{"formula": "ordered Mg0.75Zn0.25O", "sg": "R-3m", "xc": "PET-OMat-S+D3(BJ) (machine-learned potential)", "Voigt–Reuss–Hill shear modulus [GPa]": 103.4, "Hill-averaged Young's modulus [GPa]": 257.0, "C11 [GPa]": 321.4, "C12 [GPa]": 92.94, "C13 [GPa]": 84.12, "C33 [GPa]": 336.9}
{"formula": "HfReS2Te2", "sg": "Imm2", "xc": "PET-MAD-S 1.6 (machine-learned potential)", "Voigt–Reuss–Hill shear modulus [GPa]": 15.85, "Hill-averaged Young's modulus [GPa]": 42.60}
{"formula": "YCrGe3 (yttrium chromium germanide)", "sg": "P6_3/mmc", "case": "alternating spin-up and spin-down (0001) planes", "xc": "DFT-PBEsol", "calculated density [g/cm3]": 6.846, "average nearest-neighbour interatomic distance [angstrom]": 2.557}
{"formula": "Sr2TiNbO6", "sg": "Fm-3m", "case": "+1% uniaxial strain along [110]", "xc": "DFT-PBEsol", "mean density of states in a window of roughly ±0.2 eV centred on E_F [states/eV per atom]": 0.205, "strain-induced change in total energy [meV atom⁻¹]": 0.907, "uniaxial tensile stress (negative in compression) [GPa]": 2.421}
{"formula": "ordered CuCl0.5I0.5", "sg": "P4mm", "xc": "PBE+D3(BJ)", "lowest zone-centre optic mode frequency (negative when imaginary) [cm^-1]": 41.67}
{"formula": "Ag3In3Bi2", "sg": "Pmm2", "case": "at 4 GPa", "xc": "DFT-PBEsol", "mean density of states in a window of roughly ±0.2 eV centred on E_F [states/eV per atom]": 0.413}
{"formula": "BST50", "sg": "Pmm2", "xc": "rigid-ion Morse (force field)", "remark": "doubtful", "mean atomic volume [Å³ per atom]": 12.4}
{"formula": "VCo3N (vanadium cobalt nitride)", "sg": "Pm-3m", "xc": "DFT-PBE", "remark": "doubtful", "net magnetization [μB/atom]": 0.95}
{"formula": "Ge2Sc2Te5", "sg": "P-3m1", "xc": "DFT-r2SCAN", "calculated E_g^dir [eV]": 0.824}
{"formula": "ordered Si0.5Ge0.2Sn0.3", "sg": "Cm", "case": "(001) in-plane biaxial strain of +1%", "xc": "PET-OMat-S (machine-learned potential)", "strain-induced change in total energy [meV atom⁻¹]": 1.688, "mean in-plane stress σ_∥ (positive = tensile) [GPa]": 1.048}
{"formula": "AlCd2InO5 (aluminum cadmium indium oxide)", "sg": "P6_3/mmc", "case": "constrained to the ScCd2InO5 lattice", "xc": "DFT-r2SCAN", "calculated electronic band gap [eV]": 0.71}
{"formula": "Mg2GeSiN4", "sg": "P2_1", "xc": "DFT-PBEsol", "lowest zone-centre optic mode frequency (negative when imaginary) [cm^-1]": 181.3}
{"formula": "LaRu3GeSi", "sg": "P6_3/mmc", "xc": "DFT-PBE", "remark": "doubtful: it includes the strain energy of another functional's geometry", "energy relative to the P-6c2 ordering [meV atom⁻¹]": 6.780}
{"formula": "Ti2CSn MAX phase", "case": "[11-20], [1-100] shear strain component = +0.75%", "xc": "DFT-PBE", "remark": "doubtful: the k-mesh, or the interpolation on it, may be too coarse", "mean density of states in a window of roughly ±0.2 eV centred on E_F [states/eV per atom]": 0.485}
{"formula": "Ba2SrTi3O9 (barium strontium titanium oxide)", "sg": "Cmmm", "case": "P = 8 GPa", "xc": "PBE+U", "calculated E_g^dir [eV]": 2.495}
{"formula": "InGaPAs", "sg": "R3m", "case": "+2% biaxial strain in the (0001) plane", "xc": "WC", "remark": "doubtful: the gap is so narrow that the bands may be crossed or inverted", "calculated electronic band gap [eV]": 0.11}